Simulation summary

With PBE+U, we obtain for Li2CdFeF7 (Ima2, No. 46) a formation energy of -2.76 eV per atom.